Calculated properties

[r2SCAN+rVV10] α-Ta(110) deposited on orthorhombic SrHfO3(010), coincidence cell 3: smallest cross-interface atomic separation = 2.03 Å, interface dipole potential step ΔV = 2.27 eV
[r2SCAN+rVV10] hexagonal NaO(10-10) deposited on monoclinic InNbO4(110): ideal work of separation = 1.43 J m⁻², smallest cross-interface atomic separation = 2.11 Å, interface dipole potential step ΔV = -0.443 eV